Computed values

With LDA, we obtain for CaLa2Zn [P4mm] a density of states within about 0.2 eV of the Fermi level of 1.221 states/eV per atom and a mean Fermi velocity of 2.680 10⁵ m/s.

With HSE06, we obtain for GeSi3Sn6 [R3m] (remark: doubtful: the k-mesh, or the interpolation on it, may be too coarse) a density of states within about 0.2 eV of the Fermi level of 0.057 states/eV per atom.

With r2SCAN+rVV10, we obtain for AgCuIn2Ni2 [P3m1] (-1% biaxial strain in the (11-20) plane) a density of states within about 0.2 eV of the Fermi level of 0.444 states/eV per atom, an energy relative to the unstrained cell of 1.730 meV/atom and a mean in-plane stress, positive in tension of -2.053 GPa.

Calculations on In2NiPd [P4/mmm] (+6.75% shear strain between [001] and [100]) with rev-vdW-DF2 yield a density of states within about 0.2 eV of the Fermi level of 0.417 states/eV per atom, a mean Fermi velocity of 7.664 10⁵ m/s, an energy relative to the unstrained cell of 13.00 meV/atom and a shear stress of 3.851 GPa.

With HSEsol, we obtain for V2Ni [Fmmm] a density of states within about 0.2 eV of the Fermi level of 0.650 states/eV per atom and a mean Fermi velocity of 4.670 10⁵ m/s.

With r2SCAN+D3(BJ), we obtain for AlBaCu2 [R-3m] (+1.5% uniaxial strain along [0001]) a density of states within about 0.2 eV of the Fermi level of 0.471 states/eV per atom and a mean Fermi velocity of 6.159 10⁵ m/s.

Calculations on GeIrMo [Imma] with HISS yield a density of states within about 0.2 eV of the Fermi level of 0.393 states/eV per atom.

Calculations on AlTi3W2 [P4/mmm] with LDA+SOC yield a density of states within about 0.2 eV of the Fermi level of 1.005 states/eV per atom.

Calculations on Ba2Ge3Sn [Pmm2] with vdW-DF-C09 yield a density of states within about 0.2 eV of the Fermi level of 0.434 states/eV per atom.

Calculations on NbRh [P2/m] with HISS yield a density of states within about 0.2 eV of the Fermi level of 0.721 states/eV per atom.

Calculations on Nb3Sb [Pm-3n] (at 4 GPa) with r2SCAN (remark: doubtful) yield a density of states within about 0.2 eV of the Fermi level of 0.495 states/eV per atom.

With HSE06, we obtain for Mo5Sc [P4/mmm] a density of states within about 0.2 eV of the Fermi level of 0.629 states/eV per atom.